Calculated properties

PET-OMat-S (machine-learned potential) run on La₅Sb₃ in P6₃/mcm, Bi_Sb, 1 of 12 replaced finished: ΔE_sub = 0.52 eV
r²SCAN+SOC run on Ru₄Al₃B₂ in P4/mmm, Ga_Al (next to 2 Al, 4 B and 8 Ru), 1 of 12 replaced finished: ΔE_sub = 1.35 eV
LDA run on TiMoSe₃Te in P3m1, P_Se (site 2 of 3), 1 of 12 replaced (remark: doubtful: it includes the strain energy of another functional's geometry) finished: ΔE_sub = 1.04 eV
PBEsol run on MgYAu₂ in P6₃/mmc, In_Mg, 1 of 8 replaced finished: ΔE_sub = 0.19 eV
LDA run on ScCuIn in P6₃/mmc, Y_Sc, 1 of 12 replaced (remark: doubtful: it includes the strain energy of another functional's geometry) finished: ΔE_sub = 0.08 eV
HSE06 run on tetragonal SrCuO₂, Ag_Cu, 1 of 8 replaced (remark: doubtful: it includes the strain energy of another functional's geometry) finished: ΔE_sub = 1.12 eV
PBEsol run on MoP2 in Cmc21, Ce substituting for Mo, 1 in 12 finished: ΔE_sub = 2.02 eV
PBEsol run on CrMnAl in I4mm, Fe substituting for Cr, 1 in 9 finished: ΔE_sub = -0.12 eV
PBEsol run on CaFeNiSi₂ in I-4m2, Mo_Fe, 1 of 5 replaced finished: ΔE_sub = 0.83 eV
r2SCAN run on CaIn5O8 in F-43m, Pb substituting for In (4-fold site), 1 in 20 (remark: doubtful) finished: ΔE_sub = 0.08 eV
MACE-MPA-0 (machine-learned potential) run on Ca2RhAgN in P4/mmm, Cd substituting for Ca, 1 in 12 finished: ΔE_sub = 1.56 eV
r²SCAN+rVV10 run on Sc₃SiC in Pm-3m, Pb_Si, 1 of 8 replaced finished: ΔE_sub = -0.23 eV